{"formula": "SrNiCuSi", "sg": "R3m", "xc": "DFT (PBEsol)", "min. optical phonon freq. at Γ (imag. as negative) [cm^-1]": 80.06}
{"formula": "Y₂Sc₂CSb₂", "sg": "I4/mmm", "xc": "DFT (PBEsol)", "min. optical phonon freq. at Γ (imag. as negative) [cm^-1]": 83.27}
{"formula": "CrIr₂Rh", "sg": "Ama2", "xc": "PET-OMat-S (machine-learned potential)", "min. optical phonon freq. at Γ (imag. as negative) [cm^-1]": 89.74}
{"formula": "Ca₃InGa", "sg": "Cmcm", "xc": "DFT (PBEsol)", "min. optical phonon freq. at Γ (imag. as negative) [cm^-1]": 43.32}
{"formula": "ordered Ba₀.₈Ca₀.₂Te", "sg": "R3̄m", "xc": "PET-OMat-S (machine-learned potential)", "min. optical phonon freq. at Γ (imag. as negative) [cm^-1]": 33.22}
{"formula": "HfIrAl₂", "sg": "Cmcm", "xc": "PET-OMat-S (machine-learned potential)", "min. optical phonon freq. at Γ (imag. as negative) [cm^-1]": 90.50}
{"formula": "RuCo₂PtAl₄", "sg": "R3̄m", "xc": "MACE-MPA-0 (machine-learned potential)", "min. optical phonon freq. at Γ (imag. as negative) [cm^-1]": 100.2}
{"formula": "YCuZn", "sg": "P-62m", "xc": "DFT (PBEsol)", "min. optical phonon freq. at Γ (imag. as negative) [cm^-1]": 93.78}
{"formula": "Sc₆RuGe₂", "sg": "P6̄2m", "xc": "DFT (PBEsol)", "min. optical phonon freq. at Γ (imag. as negative) [cm^-1]": 97.64}
{"formula": "Ir₂CoNi", "sg": "I4̄m2", "xc": "DFT (PBEsol)", "min. optical phonon freq. at Γ (imag. as negative) [cm^-1]": 155.8}
{"formula": "Mg₃Rh₂Cu", "sg": "P4/mmm", "xc": "PET-OMAD-S (machine-learned potential)", "min. optical phonon freq. at Γ (imag. as negative) [cm^-1]": 103.9}
{"formula": "VMo", "sg": "Fd3̄m", "xc": "DFT (PBEsol)", "min. optical phonon freq. at Γ (imag. as negative) [cm^-1]": 237.7}
{"formula": "Ca₂LaZn₃", "sg": "P4/mmm", "xc": "PET-MAD-S 1.6 (machine-learned potential)", "min. optical phonon freq. at Γ (imag. as negative) [cm^-1]": 66.29}
{"formula": "MgZr₂As₂", "sg": "P4/mbm", "xc": "DFT (PBEsol)", "min. optical phonon freq. at Γ (imag. as negative) [cm^-1]": 69.10}
{"formula": "Fe₂CoNi₄", "sg": "I4/mmm", "xc": "DFT (PBEsol)", "min. optical phonon freq. at Γ (imag. as negative) [cm^-1]": 99.62}
{"formula": "Co2Pd2Ni", "sg": "R3m", "xc": "EAM (force field)", "min. optical phonon freq. at Γ (imag. as negative) [cm^-1]": 63.13}
{"formula": "SrRuAgP", "sg": "P4/nmm", "xc": "MACE-MPA-0 (machine-learned potential)", "min. optical phonon freq. at Γ (imag. as negative) [cm^-1]": 29.79}
{"formula": "YCuBC", "sg": "P4/nmm", "xc": "DFT-LDA", "min. optical phonon freq. at Γ (imag. as negative) [cm^-1]": 125.5}
{"formula": "Ba6Sr2Pd", "sg": "Fm-3m", "xc": "SevenNet-l3i5 (machine-learned potential)", "min. optical phonon freq. at Γ (imag. as negative) [cm^-1]": 40.37}
{"formula": "BaVRuO6", "sg": "P312", "xc": "CHGNet 0.3.0 (machine-learned potential)", "remark": "not the ground state", "min. optical phonon freq. at Γ (imag. as negative) [cm^-1]": 70.36}
{"formula": "Ti₄IrCu", "sg": "P4/mmm", "xc": "DFT (PBEsol)", "min. optical phonon freq. at Γ (imag. as negative) [cm^-1]": 97.61}
{"formula": "Mg₂Pd₄AuBi", "sg": "R3̄m", "xc": "DFT (PBEsol)", "min. optical phonon freq. at Γ (imag. as negative) [cm^-1]": 43.58}
{"formula": "Ta₂MoCo₉", "sg": "P3̄m1", "xc": "DFT (PBEsol)", "min. optical phonon freq. at Γ (imag. as negative) [cm^-1]": 101.2}
{"formula": "ZrTi4Co", "sg": "P4/mmm", "xc": "MACE-MPA-0 (machine-learned potential)", "min. optical phonon freq. at Γ (imag. as negative) [cm^-1]": 77.48}
{"formula": "Au₈In", "sg": "C2/m", "xc": "PET-MAD-S 1.6 (machine-learned potential)", "min. optical phonon freq. at Γ (imag. as negative) [cm^-1]": 51.31}
{"formula": "ordered Ta₀.₅Nb₀.₅Co", "sg": "P2₁/m", "xc": "MACE-MPA-0 (machine-learned potential)", "min. optical phonon freq. at Γ (imag. as negative) [cm^-1]": 47.11}
{"formula": "Ti₆SnSb₂", "sg": "P6̄2m", "xc": "DFT (PBEsol)", "min. optical phonon freq. at Γ (imag. as negative) [cm^-1]": 79.57}
{"formula": "CoCu8", "sg": "I4/mmm", "xc": "DFT (PBEsol)", "min. optical phonon freq. at Γ (imag. as negative) [cm^-1]": 153.7}
{"formula": "MnFe₄Ni", "sg": "Amm2", "xc": "MEAM (force field)", "min. optical phonon freq. at Γ (imag. as negative) [cm^-1]": 91.61}
{"formula": "TlAu₃O₆", "sg": "C2/m", "xc": "SevenNet-0+D3(BJ) (machine-learned potential)", "min. optical phonon freq. at Γ (imag. as negative) [cm^-1]": 15.40}
{"formula": "Nb₆MoCr", "sg": "I4/mmm", "xc": "DFT (PBEsol)", "min. optical phonon freq. at Γ (imag. as negative) [cm^-1]": 122.7}
{"formula": "BaSc4Al5", "sg": "P4/mmm", "xc": "DFT (PBEsol)", "min. optical phonon freq. at Γ (imag. as negative) [cm^-1]": 68.59}